adsorbate-free Cu(100) surface, ordered monolayer of the phosphonic acid C2H7O3P (R-PO(OH)2 → RPO3H* + ½ H2, R = ethyl) / BEEF-vdW on rev-vdW-DF2 geometries (remark: not checked against measurements; a small difference, which magnifies errors; at one density or more, a proton has passed between the heads, so the equation gives their average form) / reaction energy per added molecule (on going from 4.51 to 5.26 per nm², negative if favourable): -0.8 eV
bare α-Al2O3(1-102), ordered monolayer of the thiol C10H5F17S (R-SH → RS* + H*, R = 1H,1H,2H,2H-perfluorodecyl, H* on a surface anion) / rev-vdW-DF2 (remark: not checked against measurements; a small difference, which magnifies errors) / reaction energy per added molecule (on going from 2.05 to 2.74 per nm², negative if favourable): -1.9 eV / reaction energy per added molecule (on going from 2.74 to 3.08 per nm², negative if favourable): -0.8 eV
bare wurtzite ZnO(10-10), ordered monolayer of the sulfonic acid C6H6O3S (R-SO3H → RSO3* + H*, R = phenyl, H* on a surface anion) / r2SCAN+rVV10 on rev-vdW-DF2 geometries (remark: not checked against measurements; a small difference, which magnifies errors) / reaction energy per added molecule (on going from 2.39 to 2.98 per nm², negative if favourable): -2.9 eV / reaction energy per added molecule (on going from 2.98 to 3.98 per nm², negative if favourable): -2.2 eV
bare Ru(10-10), ordered monolayer of the amine C4H11N (R-NH2 → RNH2*, R = butyl) / r2SCAN+rVV10 on rev-vdW-DF2 geometries (remark: not checked against measurements; a small difference, which magnifies errors) / reaction energy per added molecule (on going from 3.49 to 4.36 per nm², negative if favourable): -1.2 eV
pristine RuO2(110), ordered monolayer of the phosphonic acid C18H39O3P (R-PO(OH)2 → RPO3H* + H*, R = octadecyl, H* on a surface anion) / optB88-vdW on rev-vdW-DF2 geometries (remark: not checked against measurements; r2SCAN+rVV10's magnetism here may be an artefact; a small difference, which magnifies errors; at one density or more, not every molecule is bonded to the surface; at one density or more, protons moved, so the layer isn't quite the equation's product; at one density or more, without spin, though the layer may be magnetic; at one density or more, a proton has passed between the heads, so the equation gives their average form) / reaction energy per added molecule (on going from 3.40 to 5.10 per nm², negative if favourable): -3.2 eV
adsorbate-free Ta(110) surface, ordered monolayer of the phosphonic acid C11H23O3P (R-PO(OH)2 → RPO3H* + ½ H2, R = undec-10-enyl) / BEEF-vdW on rev-vdW-DF2 geometries (remark: not checked against measurements; a small difference, which magnifies errors) / reaction energy per added molecule (on going from 3.72 to 4.35 per nm², negative if favourable): -3.6 eV / reaction energy per added molecule (on going from 4.35 to 5.21 per nm², negative if favourable): -1.1 eV
bare Ir(111), ordered monolayer of the carboxylic acid C7H5F9O2 (R-COOH → RCOO* + ½ H2, R = 1H,1H,2H,2H-perfluorohexyl) / r2SCAN+rVV10 on rev-vdW-DF2 geometries (remark: not checked against measurements; a thicker slab probably binds a little more strongly; a small difference, which magnifies errors) / reaction energy per added molecule (on going from 2.24 to 2.62 per nm², negative if favourable): -1.6 eV / reaction energy per added molecule (on going from 2.62 to 3.14 per nm², negative if favourable): -1.7 eV
pristine AlN(10-10), ordered monolayer of the carboxylic acid C5H10O2 (R-COOH → RCOO* + H*, R = butyl, H* on a surface anion) / BEEF-vdW on rev-vdW-DF2 geometries (remark: not checked against measurements; a small difference, which magnifies errors) / reaction energy per added molecule (on going from 2.59 to 3.24 per nm², negative if favourable): -4.6 eV / reaction energy per added molecule (on going from 3.24 to 4.32 per nm², negative if favourable): -2.6 eV